DFT results

1. rhombohedral Pt₄MgSc₂Y (R3̄m): DFT-r2SCAN width of hyperbolic range 0.00 eV, mean interband ε2 from 800 to 2500 nm 41
2. tetragonal SnNi₁₂Sb₃ (P4/mmm): DFT-r2SCAN width of hyperbolic range 0.00 eV, mean interband ε2 from 800 to 2500 nm 40